Computed values

In3Se2S2 [C2/m], -1.5% biaxial strain in the (001) plane by r2SCAN -> density of states within about 0.2 eV of the Fermi level 0.183 states/eV per atom, energy relative to the unstrained cell 3.656 meV/atom, mean in-plane stress, positive in tension -1.647 GPa
Nb2VN3 [Amm2] by PBEsol -> density of states within about 0.2 eV of the Fermi level 0.168 states/eV per atom, Drude plasma energy (mean over directions) 1.704 eV, resistivity times mean free path, ρλ (mean over directions) 46.19 10⁻¹⁶ Ω m²
TiCu3 [Fm-3m] by HSE06 -> density of states within about 0.2 eV of the Fermi level 0.657 states/eV per atom, mean Fermi velocity 3.984 10⁵ m/s, shear modulus (Hill average) 35.86 GPa, Young's modulus (Hill average) 99.11 GPa, elastic constant C11 151.1 GPa, elastic constant C12 134.2 GPa
SnTaSSe3 [P3m1, no. 156] by HSE06+D3(BJ) -> density of states within about 0.2 eV of the Fermi level 0.409 states/eV per atom